1. Fe3O4 in Cmcm, Os substituting for Fe (site 1 of 2), 1 in 18: DFT (PBEsol) (remark: not the ground state) D(E) averaged from about 0.4 eV below to about 0.4 eV above E_F 0.794 states/eV per atom, near-E_F spin polarization -65.60 %, net spin magnetic moment per cell 54.08 μB, maximum site-projected spin moment 3.588 μB
2. ordered W₁.₅Mo₀.₅SiC₃ in #156, neutral C vacancy (V_{C}) (site 6 of 6), supercell of 48 atoms: v2-sregTM D(E) averaged from about 0.4 eV below to about 0.4 eV above E_F 0.445 states/eV per atom
3. WNiAl₂ in #225, Ni-site Mn (Mn_{Ni}), 25% Mn substitution: DFT-LDA D(E) averaged from about 0.4 eV below to about 0.4 eV above E_F 0.815 states/eV per atom, near-E_F spin polarization 0.21 %, maximum site-projected spin moment 2.408 μB
4. Ge9C in R3m, Ga substituting for Ge (site 8 of 9), 1 in 36: r2SCAN meta-GGA D(E) averaged from about 0.4 eV below to about 0.4 eV above E_F 0.098 states/eV per atom
5. Ti in #191, substitutional Cr impurity (Cr_{Ti}) (11-fold site), sublattice concentration 1/36: r2SCAN+rVV10 D(E) averaged from about 0.4 eV below to about 0.4 eV above E_F 1.082 states/eV per atom
6. HfPdNiAl in P63mc, Cu substituting for Ni, 1 in 8: r2SCAN meta-GGA D(E) averaged from about 0.4 eV below to about 0.4 eV above E_F 0.484 states/eV per atom
7. Ir₃InB in #166: r2SCAN+SOC D(E) averaged from about 0.4 eV below to about 0.4 eV above E_F 0.421 states/eV per atom
8. Nb4MoS10 in R3m: r2SCAN+D3(BJ)-ATM D(E) averaged from about 0.4 eV below to about 0.4 eV above E_F 0.565 states/eV per atom